First-principles data

| Compound | Space group | System | Method | Remark | Result |
|---|---|---|---|---|---|
| (11-20)-oriented InAlAsSb surface | #160 | 6.5 Å film | LDA | - | ionization potential 5.1 eV |
| Sc4Pt2PdAg | #166 | neutral scandium vacancy (8-fold site), 32-atom cell | BEEF-vdW | - | near-Fermi-level density of states (DOS, window half-width ≈ 0.4 eV) 0.715 states/eV per atom |
| La5Ir2Sn | #69 | aluminum-on-tin substitution, 1 in 4 | r2SCAN | - | near-Fermi-level density of states (DOS, window half-width ≈ 0.4 eV) 0.916 states/eV per atom |
| In5Ga3TeSe7 | #6 | - | rVV10 | - | formation enthalpy -0.5 eV/atom |
| TiNbO4 | #109 | - | SevenNet-l3i5 (machine-learned potential) | without LO-TO splitting | highest Γ-point phonon frequency 580 cm^-1 |
| (11-20)-oriented KInO2 surface | #194 | 8.3 Å film | MACE-MPA-0+D3(BJ) (machine-learned potential) | - | γ_surf 1.1 J/m² |
| Co5Ge | #65 | - | r²SCAN+rVV10 | - | near-Fermi-level density of states (DOS, window half-width ≈ 0.4 eV) 0.703 states/eV per atom; spin polarization near the Fermi level -54.32 %; maximum atom-resolved spin moment 1.813 μ_B |
| PbSn4SeTe4 | #139 | - | HSE06 | - | computed E_gap 0.2 eV |
| KNbO3 | R-3 | (10-11) surface, 9.1 Å film | MS0 | - | electron affinity χ 1.7 eV |
| (100)-oriented Cu2MnSiS4 surface | #121 | 5.3 Å film | HISS | - | electron affinity χ 3.0 eV |
| Ta4NbMoC3 | #156 | neutral molybdenum vacancy, 36-atom cell | r2SCAN | - | mean outward displacement of first-shell atoms from the defect site 0.023 Å; largest host-atom relaxation distance 0.092 Å |
| (11-20)-oriented Y2PdAs2 surface | #186 | 4.2 Å film | HISS | doubtful: this k-mesh is coarse for a metal | ionization potential 4.8 eV |
| (010)-oriented Cu2CdGeS3Te surface | #8 | 7.9 Å film | HSE06 | - | ionization potential 6.2 eV |
| Nb4MnFe3 | Im-3m | - | mBEEF | - | near-Fermi-level density of states (DOS, window half-width ≈ 0.4 eV) 0.739 states/eV per atom; spin polarization near the Fermi level 38.10 %; maximum atom-resolved spin moment 1.767 μ_B |
| Ag2SnSe3 | - | (010) film, about 13 Å thick ({110} on the underlying cubic axes) | HSE06 | doubtful | electron affinity χ 5.0 eV |
| MnRh2In | #225 | zinc-on-indium substitution, 1 in 8 | PET-OMat-S (machine-learned potential) | not the ground state | energy of substitution 0.2 eV |